hexagonal Nb4GeB2As [#187]
functional: r2SCAN
absorption of a small sphere in water (400 to 700 nm): 12 μm²/μm³
absorption of a small sphere in water (700 to 1350 nm): 4.2 μm²/μm³

tetragonal Fr2AsBr5 [#107]
functional: r2SCAN+rVV10
energy above hull: 43 meV/atom
density: 4.81 g/cm³
formation energy with spin-orbit coupling: -1.268 eV/atom